Computed values

formula & space group & experiment & theory & remark & theoretical band gap [eV] \\
\hline
Li₂DySbS₄ & P2/m, no. 10 & - & HSE06 & 4f levels left out & 2.00 \\
Y₂Ir₄Ga₃Ge & P4̄m2, no. 115 & - & r2SCAN & - & 0.00 \\
Cs₂TaSeBr₅ & I4mm, no. 107 & - & HSE06 & - & 2.56 \\
C₂H₆N₄S & P1̄, no. 2 & - & HSE06 & - & 5.61 \\
K2CaMnI6 & R-3 & - & HSE06 & - & 4.27 \\
CsMgAs & P4/nmm & - & HSE06 & - & 1.80 \\
SrCo₂(AsO₄)₂ & R3̄, no. 148 & - & r2SCAN+U & - & 2.92 \\
Cs₂LaUS₄ & P2/m, no. 10 & - & HSE06 & - & 0.70 \\
Sr₂BiTe & Cmcm, no. 63 & - & HSE06 & - & 0.00 \\
KCa₂(HPO₄)(H₂PO₄)₃·2H₂O & P1, no. 1 & - & GW (G0W0 from r2SCAN) & - & 8.98 \\
Cu12GaAl3 & P4/mmm & - & r2SCAN & - & 0.00 \\
Ag₂CuIBr₂ & Cmc2₁, no. 36 & - & r2SCAN+rVV10 & - & 1.10 \\
Ag₃VO₄ & Pmn2₁, no. 31 & - & HSE06 & - & 2.10 \\
Tm2CdS4 & Fd-3m & band gap 2.4 eV (spinel) & GW (G0W0 from r2SCAN) & 4f levels left out & 2.79 \\
Ba2SrF6 & Immm & - & HSE06 & - & 8.74 \\
HfAu4 & I4/m & - & HSE06 & - & 0.00 \\
AgAuTe₂Se₂ & P2/c, no. 13 & - & HSE06 & - & 0.00 \\
ordered SnAs₀.₅P₀.₅ & R3m, no. 160 & - & HSE06 & - & 0.99 \\
NaGdTi₂O₆ & Pmn2₁, no. 31 & - & HSE06 & - & 3.99 \\
KSbCl₄ & C2/c, no. 15 & - & HSE06 & - & 3.53 \\
LaSnSb₂ & P4/nmm, no. 129 & - & r2SCAN+rVV10 & - & 0.00 \\
Rb₃LiNp₃S₈ & R3̄m, no. 166 & - & HSE06 & - & 2.29 \\
RuPtGaAl & Pmmm, no. 47 & - & r2SCAN & - & 0.00 \\
CdScPuO6 & P-31c & - & r2SCAN+U & - & 1.72 \\
Rb₂PrUS₄ & P2/m, no. 10 & - & HSE06 & 4f levels left out & 0.71 \\
MnB₁₂H₁₂ & C2/m, no. 12 & - & HSE06 & - & 4.98 \\
K₂PbBeBr₆ & R3, no. 146 & - & r2SCAN+rVV10 & - & 4.16 \\
CmMnAsO & P4/nmm, no. 129 & - & HSE06 & - & 1.45 \\
CrGeMoO₆ & P4₂nm, no. 102 & - & HSE06 & - & 2.20 \\
FrBiSe₂ & R3̄m, no. 166 & - & r2SCAN+rVV10 & - & 1.28 \\
C₁₁H₁₅Cl₂NO₂ & P2₁, no. 4 & - & HSE06 & - & 5.18 \\
Ra₂LuO₃Cl & P4/nmm, no. 129 & - & HSE06 & - & 4.89 \\